Compound	Space group	System	Functional	Calculated VBM–CBM gap [eV]
Li2 Mo1 Te4	#121	external pressure of 3 GPa	PBEsol+DMFT	0.00
MgCu7S5Se3	P3m1	+0.5% biaxial strain in the (0001) plane	DFT-PBEsol	0.00
Au1 I1 O2 Sr2	#166	-	MGGAC	2.85
Ni1 O3 Pt1	#148	-	sX-LDA	3.64
Hf2 Se7 Te1 Zr2	#6	-	vdW-DF2	0.00
In3N2Sb	P31m	+2% uniaxial strain along [0001]	DFT-HSE06	0.00
Pt1 S6 Se2 Sn3	#12	-	DFT (LDA)	0.80
Br1 Cl1 Cs1 Li1 O8	#160	-	evGW0@r2SCAN	7.51
InAlPSb	P-4m2	-	DFT-HSE06	0.95
Y5HfN6	C2/m	at 5 GPa	DFT-HSE06	0.00
In3GaAl2Sb6	Pmm2	-	DFT-HSE06	0.85
Ga3 Ti4 V1	#139	-	optB88-vdW	0.00